Task: estimate the transition-state theory on HSE06//r2SCAN+rVV10 with r2SCAN+rVV10's prefactor result for a single Sn adatom on bare InAs(110) (remark: the same calculation in r2SCAN+rVV10 missed its lab check on barriers; the adatom is metastable, as it's lower once it enters or rearranges the surface).
Answer: per-path rate constant for hopping in the direction with the second-lowest barrier at 25 °C 0.029 s⁻¹, per-path rate constant for hopping in the direction with the second-lowest barrier at 100 °C 17 s⁻¹, per-path rate constant for hopping in the direction with the second-lowest barrier at 250 °C 23000 s⁻¹ and per-path rate constant for hopping in the direction with the second-lowest barrier at 400 °C 1.3e+06 s⁻¹

Task: estimate the transition-state theory on r2SCAN+rVV10 result for a single Ge adatom on Ge(100)-(2×1), with one H on each dimer atom (remark: this method missed its lab check on barriers; the program warned about an electronic state; the prefactor is assumed, and may be tenfold off).
Answer: per-path rate constant for hopping in the direction with the second-lowest barrier at 25 °C 1.7e-11 s⁻¹, per-path rate constant for hopping in the direction with the second-lowest barrier at 100 °C 1.2e-06 s⁻¹, per-path rate constant for hopping in the direction with the second-lowest barrier at 250 °C 0.41 s⁻¹ and per-path rate constant for hopping in the direction with the second-lowest barrier at 400 °C 510 s⁻¹